DFT results

[PBEsol ΔSCF on r²SCAN+rVV10 geometries] bare TiN (100) substrate, surface Ti atom (bonded to 5 N, and to C of the adsorbate; 0.1 Å above the adsorbate-free surface's top heavy atom) beside the adsorbed product of the step GaMe3 → GaMe2* + Me*, coverage 0.86 per nm² (remark: its lab check passed, but had no case like this; the program warned about the relaxation's electronic state; its calibration, in a metal, may not carry over; the product may have lower forms): Ti 2p3/2 binding energy (referenced to the Fermi level, calibrated to one measured line) = 455.03 eV
[PBEsol ΔSCF on r²SCAN+rVV10 geometries] bare anatase TiO2(101), surface Ti atom (bonded to 5 O, and to N of the adsorbate; 0.7 Å below the adsorbate-free surface's top heavy atom; one of 2 alike) beside intact adsorbed SiH(NMe2)3, coverage 0.86 per nm² (remark: its lab check passed, but had no case like this; its calibration, in a metal, may not carry over; at best metastable, as a reacted form is lower; less sure, as electrons probably drifted into a level that the hole pulls down; less sure for a transition metal in a compound): EB(Ti 2p3/2) (adsorbate-free surface E_vac = 0, calibrated to one experimental line) = 462.88 eV